r2SCAN meta-GGA run on RbNa2NbO4 [I-42m] (remark: without LO-TO splitting) finished: ω_max(Γ) = 809 cm⁻¹
MGGAC run on Ba3STe2 [P-3m1, trigonal] finished: orientationally averaged effective hole mass (harmonic average) = 0.586 m₀
BEEF-vdW run on zincblende GaN, [110]–[001] shear strain: +2.4% finished: strain energy per atom = 3.138 meV per atom, σ_shear = 3.533 GPa
r2SCAN+D3(BJ) run on ordered Hf0.5Ti0.5S2 [P-3m1, trigonal], +2.4% isotropic strain within the (0001) plane finished: V/N = 21.4 Å3/atom
DFT (PBEsol) run on ordered In0.25Al0.75P [Amm2, orthorhombic], pressurized to 6 GPa finished: computed band-gap energy = 1.11 eV
PET-OMat-S (machine-learned potential) run on CuHg2BS4 [I-4, tetragonal] finished: shear modulus (VRH average) = 26.55 GPa, isotropic Young's modulus in the Voigt–Reuss–Hill (VRH) scheme = 70.66 GPa, stiffness matrix element C11 = 97.08 GPa, stiffness matrix element C12 = 58.42 GPa, stiffness matrix element C13 = 59.17 GPa, stiffness matrix element C33 = 81.19 GPa
HSE06 hybrid DFT run on SrLa2TiO6 [R-3] finished: crystal density = 5.775 g cm⁻³, ⟨d_NN⟩ = 2.100 Å, cell parameter a = 6.021 Å, c-axis length = 13.99 Å, mean distance d_avg of the 6 nearest atoms from the Sr site = 2.445 Å
r2SCAN meta-GGA run on ZnPt5 [C2/m] finished: enthalpy of formation = -0.22 eV/atom